Computed values

Formula, Symmetry, System, Method, Result, measured
Sc4As3Se, Cmmm, fixed Sc4Sb3Se cell, OFR2, density of states N(E) averaged over approximately EF ± 0.2 eV 0.336 states/eV per atom, -
Ta4Cr3, P6/mmm, +3.6% [0001] uniaxial strain, PBEsol, density of states N(E) averaged over approximately EF ± 0.2 eV 0.818 states/eV per atom; energy relative to the unstrained structure 19.13 meV atom⁻¹; uniaxial stress (tension positive) 11.02 GPa, -
La2PtSe, P4/mmm, -, r²SCAN, density of states N(E) averaged over approximately EF ± 0.2 eV 0.983 states/eV per atom; mean Fermi velocity ⟨vF⟩ 4.065 10⁵ m/s, -
TaGe2 (tantalum digermanide), P6_222, external pressure of 10 GPa, rVV10, density of states N(E) averaged over approximately EF ± 0.2 eV 0.363 states/eV per atom, -
Ti2Si, P4/nmm, -, WC, density of states N(E) averaged over approximately EF ± 0.2 eV 0.918 states/eV per atom, -
SrGa2Al4, Cmmm, -, LDA, density of states N(E) averaged over approximately EF ± 0.2 eV 0.447 states/eV per atom, -
TiNiSi4, P4/mmm, biaxially strained by +0.8% in the (100) plane, LDA, density of states N(E) averaged over approximately EF ± 0.2 eV 0.370 states/eV per atom, -
Sc3Se2S2, C2/m, "+3% biaxial strain in the (001) plane, other dimensions held", r2SCAN+SOC, density of states N(E) averaged over approximately EF ± 0.2 eV 0.328 states/eV per atom, -
NiS2, Pnnm, -, r²SCAN, density of states N(E) averaged over approximately EF ± 0.2 eV 0.751 states/eV per atom, -
Cu2Sb-type manganese aluminum germanide, -, biaxially strained by +1% in the (110) plane, PBEsol, density of states N(E) averaged over approximately EF ± 0.2 eV 0.580 states/eV per atom; near-EF spin polarization -38.31 %; highest spin moment of any atom 1.857 μ_B; energy relative to the unstrained structure 2.659 meV atom⁻¹; mean in-plane stress (negative in compression) 2.888 GPa, "unstrained MnAlGe (Cu2Sb type, P4/nmm): ordered moment 1.7 μB (for Mn, M(I) site)"
Zr2Ti2PbSn, I4mm, -, r²SCAN, density of states N(E) averaged over approximately EF ± 0.2 eV 1.066 states/eV per atom, -
TiTa2Sb, P4_2/mmc, -, r2SCAN+D3(BJ), density of states N(E) averaged over approximately EF ± 0.2 eV 1.027 states/eV per atom, -
gamma-titanium aluminide, -, -1% [001] uniaxial strain, LDA, density of states N(E) averaged over approximately EF ± 0.2 eV 0.910 states/eV per atom; mean Fermi velocity ⟨vF⟩ 3.648 10⁵ m/s; energy relative to the unstrained structure 0.448 meV atom⁻¹; uniaxial stress (tension positive) -0.947 GPa, -
Heusler TiRu2Al, Fm-3m, -, PBEsol, density of states N(E) averaged over approximately EF ± 0.2 eV 0.910 states/eV per atom; mean Fermi velocity ⟨vF⟩ 3.432 10⁵ m/s, -
ordered In0.8Al0.2As0.6Sb0.4, R3m, biaxially strained by -0.75% in the (0001) plane, PBEsol, density of states N(E) averaged over approximately EF ± 0.2 eV 0.039 states/eV per atom; energy relative to the unstrained structure 1.091 meV atom⁻¹; mean in-plane stress (negative in compression) -0.796 GPa, -
LuIr4Au, F-43m, on the lattice of LuNi4Au, PBEsol, density of states N(E) averaged over approximately EF ± 0.2 eV 0.848 states/eV per atom, -
Nb3Sc2Zn, P4/mmm, fixed Zr3Sc2Zn cell, PBEsol, density of states N(E) averaged over approximately EF ± 0.2 eV 1.145 states/eV per atom, -
BaAgBi, P-6m2, fixed BaAgSb cell, HSE06, density of states N(E) averaged over approximately EF ± 0.2 eV 0.031 states/eV per atom, -
Be2PbSiP4, I-4, -, SG4, density of states N(E) averaged over approximately EF ± 0.2 eV 0.031 states/eV per atom, -
MgAgInAl, Cm, -, OFR2, density of states N(E) averaged over approximately EF ± 0.2 eV 0.266 states/eV per atom; mean Fermi velocity ⟨vF⟩ 10.10 10⁵ m/s, -
ordered PtSi0.75Ge0.25, Pm, -2% [001] uniaxial strain, WC, density of states N(E) averaged over approximately EF ± 0.2 eV 0.237 states/eV per atom, -
ScAgZnAl, F-43m, fixed ScCuZnAl cell, PBEsol, density of states N(E) averaged over approximately EF ± 0.2 eV 0.281 states/eV per atom; mean Fermi velocity ⟨vF⟩ 8.157 10⁵ m/s; Drude plasma energy ħω_p averaged over directions 5.782 eV; direction-averaged ρλ 12.05 10⁻¹⁶ Ω m², -
BaN2 (barium pernitride), I4/mmm, -, LDA, density of states N(E) averaged over approximately EF ± 0.2 eV 0.546 states/eV per atom; mean Fermi velocity ⟨vF⟩ 5.768 10⁵ m/s, -
LiSrZnF6, P312, -0.75% biaxial strain in the (0001) plane, rSCAN, density of states N(E) averaged over approximately EF ± 0.2 eV 1.031 states/eV per atom, -